First-principles data

Task: estimate the PBEsol result for ThNi2P2 (P4/nmm) (+0.75% biaxial strain in the (100) plane).
Answer: computed energy gap 0.0 eV

Experimentally, HgTe (F-43m) has a band gap of 0.0 eV (300 K).
Q: What does GW (G₀W₀@PBEsol) give for cinnabar HgTe (P3121)?
A: The computed energy gap is 0.6 eV.

Q: What does GW (G₀W₀@PBE) give for BeTeO4 (I-4) (+5.4% shear strain between [100] and [001])?
A: The computed energy gap is 5.6 eV.

When SnO2 (rutile, P42/mnm) is measured, the band gap is 3.7 eV.
Q: What does r²SCAN give for SnO2 (P6222)?
A: The computed energy gap is 2.6 eV.